DFT results

DFT (r2SCAN) predicts that Co at the Al position in cubic ordered In0.25Al0.75P (space group P-43m) (alloy with ordered site occupancies) (remark: this charge state isn't settled) has a d_min(Co–P), q = 0 of 2.26 Å and a Co off-site displacement, q = 0 of 0.00 Å.